Computed values

* gaseous GeCl2(NEt2), name: dichloro(diethylamido)germanium: binary-encounter-Bethe (BEB) theory on Hartree-Fock orbitals with an ωB97M-V threshold (remark: not checked against measurements; its ionization threshold is unsure) total electron-impact ionization cross section at 70 eV 21.4 Å², total electron-impact ionization cross section at 100 eV 20.8 Å², total electron-impact ionization cross section at 200 eV 16.3 Å², total electron-impact ionization cross section at 500 eV 9.46 Å², total electron-impact ionization cross section at 1000 eV 5.70 Å²
* wurtzite Al0.67Sc0.33N with Lu on 4.17% of the cation sites, stress-free, one quasi-random Al30Sc16Lu2N48 cell: HSE06 static dielectric constant perpendicular to c at fixed strain 9.41, c-axis static dielectric constant, strain-clamped 13.25
* polar o-phase of HfO2 (Pca2₁), coherent (nucleation-free) switching through Pbcm, oxygen shifting across the cation planes, (011) film, -1% biaxial strain: LDA (remark: the same calculation in r2SCAN+rVV10 missed its lab check; real films switch at far lower fields) forward-switching intrinsic Ec, from the steepest gradient of the energy–polarization path 22.4 MV/cm, ideal coercive field from the steepest point of the switching energy profile, backward 22.3 MV/cm
* LuZnSn2 [P4/nmm, #129], r²SCAN geometry: PBEsol + Boltzmann transport with a constant mean free path (remark: the same calculation in r2SCAN missed its lab check) nH(295 K) from the magnitude of the mean Hall coefficient 2.62 ×10²² cm⁻³, Hall mobility per nanometre of carrier mean free path (T = 295 K) 1.72 cm² V⁻¹ s⁻¹
* a-Al2O3 between two TaN(001) contacts (4.8 extra O/nm²), O atom (bonded to 2 Al at 1.72 to 1.74 Å with an angle of 123°; 4.3 Å into the amorphous Al2O3 from the electrode's outer plane) in a stack: PBEsol ΔSCF on r2SCAN geometries (remark: atoms' shifts narrowly missed their lab check; one small model of the interface; the stack has a lower, rebuilt form; the shift's zero is unsure by a few tenths of an eV) O 1s CLS vs. mean BE in a-Al2O3 at 3–5.5 Å from the metal -1.17 eV, initial-state term of ΔEB(O 1s) relative to the mean EB at 3–5.5 Å from the metal in the a-Al2O3 -1.04 eV, electronic relaxation contribution to the O 1s BE shift vs. the average over oxygen atoms 3 to 5.5 Å from the metal in amorphous Al2O3 -0.13 eV
* AlCl on Co(0001), slab cell with a surface area of 0.85 nm²: optB88-vdW//rev-vdW-DF2 (remark: not checked against measurements; at best metastable in rev-vdW-DF2; a forced packing, past saturation) mean adsorption energy (per adsorbate, negative for favorable adsorption) at a surface density of 12.9 nm⁻² -1.70 eV
* gaseous InO2, name: indium dioxide: ωB97X-D3(BJ) harm. freq. (mode 1/4, ascending) 161 cm⁻¹, harm. freq. (mode 2/4, ascending) 166 cm⁻¹, harm. freq. (mode 3/4, ascending) 595 cm⁻¹, harm. freq. (mode 4/4, ascending) 844 cm⁻¹
* gas-phase reaction ZnMe(OEt) → ZnMe(OH) + C2H4: r2SCAN-D4//PBE0-D3(BJ) (remark: not checked against measurements) one-step activation enthalpy at 298 K 238.3 kJ/mol
* hydroxylated tetragonal SrTiO3(001), SrO-ended, with 3.3 OH that bridge two Sr and 3.3 lattice OH per nm², surface O atom (bonded to 2 Ti and 4 Sr; 3.3 Å below the surface's top heavy atom; one of 12 alike): r2SCAN on r2SCAN+rVV10 geometries (remark: the real surface's full reconstruction is left out; the surface is metastable, as it has a lower form) atoms-in-molecules (AIM) charge on O in the ground state -1.33 e, Bader charge of O with the core hole (hole charge included) -0.83 e, range of initial-state O 1s core-level shifts among like atoms (max − min) 0.14 eV
* C_O near the a-SiO2/a-InGaZnO4 interface (model 2), z = 2.0 Å into amorphous InGaZnO4, with z = 0 at interface 1: TASK (remark: one site in one model; the glass itself may hold the carrier; includes a wider rearrangement of the stack; an unsure charge correction; the same calculation in HSE06 missed its lab check) +4/+1 CTL referenced to the VBM of amorphous InGaZnO4 1.73 eV
* m-ZrO2, missing oxygen atom (VO), defect charge -1, S = 1/2, O position (4 × Zr, d_avg = 2.21 Å), ~C1 point symmetry: r2SCAN on HSE06 geometries net unpaired spin on all oxygen atoms combined 0.27 electrons, net unpaired spin on all zirconium atoms combined 0.73 electrons
* O_3≡Si• defect near the interface of SiO2 on the polar faces of 4H-SiC, 4.6 Å into the amorphous SiO2 from interface 1, the Si face, (0001), of 4H-SiC against SiO2, total charge 0, reaction: Si-Cl + H2O → Si-OH + HCl: r2SCAN+rVV10 + transition-state theory with a kT/h prefactor (remark: one path at one site in one model; an end point may not be fully relaxed; a higher saddle may be missing; not checked against measurements) base-10 logarithm of the zero-point-corrected forward rate in s⁻¹ at 125 °C -3.9, base-10 logarithm of the zero-point-corrected forward rate in s⁻¹ at 400 °C 3.2
* splitting of a free SnF2Br2 molecule into neutral SnFBr2 and F fragments: PBE0-D3(BJ)//ωB97X-D3(BJ) (remark: not checked against measurements) bond dissociation energy at 0 K 4.38 eV
* one Pt atom on free-standing graphene with a divacancy whose 4 rim atoms are replaced by O, where it lands: r2SCAN+rVV10 (remark: this method missed its lab check) out-of-plane distance from the centre plane of the sheet 2.07 angstrom
* sublimation In2(OtBu)6(s) → In2(OtBu)6(g), molecular crystal, space group P-1, 1 formula unit per primitive cell, an ordered model of a disordered crystal: rev-vdW-DF2 (remark: this method missed its lab check on differences between like compounds; probably too high, as the crystal has no thermal expansion or disorder; a very soft mode may overstate the entropy and pressure) molar entropy of sublimation at T = 298 K and p = 1 bar 274 J/(mol K)
* amorphous InGaZnO4, Zn atom (bonded to 5 O; 2.80 Å from the defect) at interstitial H (charge -1; as a hydroxyl; nearest metals Ga at 2.6 Å, Zn at 2.6 Å, Zn at 2.8 Å, In at 2.9 Å and In at 3.1 Å): r2SCAN (remark: not checked against measurements; a learned potential made the glass; metals trap two of the electrons, and in HSE06 such forms are almost never as stable as charge +1; without the cell's charged background, about 0.2 eV higher per unit of positive charge; with the core hole its sign may differ) initial-state chemical shift of the Zn 1s binding energy from its mean in the defect-free film -0.19 eV, initial-state zinc 1s core-electron binding energy minus that of the same atom without the defect 0.01 eV
* rhombohedral perovskite LaAlO3, substitutional hydrogen impurity at the oxygen site (HO): DD-RSH-CAM (remark: a further charge may be stable; this method missed its lab check) maximum stable charge state, q_max 1 e, lowest thermodynamically stable charge state 0.00 e
* rutile SnO2 [P42/mnm, #136], substitutional tantalum impurity at the tin site (TaSn), net charge +1 e: PBEsol (partly with r2SCAN force constants) + T-matrix (remark: not checked against measurements; the defect's scattering is probably a little low; a weak resonance can come from the cell's size) frequency of resonant phonon scattering 2.2 THz
* a-InGaZnO (In:Ga:Zn = 4:1:1), In atom (with a share of the trapped electrons; neighbours O at 2.16, 2.22, 2.25, 2.27 and 2.61 Å; nearest metal In at 2.73 Å; 5.83 Å from the defect) at an O vacancy holding one H (charge -1; as H on metal; the missing O was bonded to 3 In and 1 Zn; nearest metals Zn at 1.6 Å, In at 2.1 Å, In at 2.2 Å, In at 3.6 Å and In at 3.7 Å): LAK on r2SCAN geometries (remark: such values missed their lab check, which had only other elements; a learned potential made the glass; it may ionize in a larger cell; metals trap two of the electrons, and in HSE06 such forms are almost never as stable as charge +1; includes a lasting rearrangement of the glass) ¹¹⁵In NMR quadrupolar coupling parameter C_Q -259 MHz, asymmetry ηQ of the quadrupole coupling tensor 0.75
* gaseous CaBr2, name: calcium dibromide: ωB97M-V//ωB97X-D3(BJ) Ca 4s weight in the excess-electron MO of the relaxed anion 68 %, Br 4p weight in the excess-electron MO of the relaxed anion 5 %, proportion of the additional electron's orbital in the relaxed negative ion not described by the free atoms' occupied shells 24 %, RMS radius of the excess-electron orbital in the relaxed anion 2.7 angstrom
* HfO2 (polar orthorhombic, Pca2_1) co-doped with Y on 6.25% and Gd on 6.25% of cation sites, with charge-compensating vacancies on 3.12% of the O sublattice, stress-free, one Hf28Y2Gd2O62 SQS, monodomain, 1 = long axis, 3 = polarization direction with fluorite as the nonpolar reference: PBEsol (remark: not checked against measurements) piezoelectric coefficient d33 -1.3 pm/V, piezoelectric coefficient d31 1.3 pm/V, piezoelectric coefficient d32 -2.9 pm/V, piezoelectric coefficient d15 3.0 pm/V, piezoelectric coefficient d24 9.2 pm/V, piezoelectric strain coefficient d33,f of a laterally clamped film, along c -1.90 pm/V
* monoclinic Ga2O3, substitutional carbon impurity at the oxygen site (CO), O site surrounded by 3 Ga atoms averaging 1.91 Å away, m_tot(q = +4) = 0 μB, m_tot(q = +3) = 1 μB, q = +4 not in its ground-state configuration: HSE06 (remark: it has rearranged away from the named sites; one charge is never the lowest (negative U); an unsure charge correction) (+3/+4) CTL above the VBM 2.25 eV, (+3/+4) CTL below the CBM 1.96 eV
* NH2/H-terminated AlN(10-10) (one NH2 on each surface Al, one H on each surface N), band of the antisymmetric C-H stretch of CH3 bonded to C (6 modes per cell) at the reacting site after the step N-H* + Hf(NEtMe)4 → N-Hf(NEtMe)3* + HNEtMe, 0.9 nm² per periodic cell: PBEsol (remark: the product may have lower forms) intensity-weighted average harmonic wavenumber 3021 cm⁻¹
* the gas-phase dissociative electron attachment e⁻ + Ga(GeH3)Cl2 → Ga(GeH3)Cl + Cl⁻: PBE0-D3(BJ)//ωB97X-D3(BJ) (remark: not checked against measurements) Eth (thermochemical, 0 K) 0.67 eV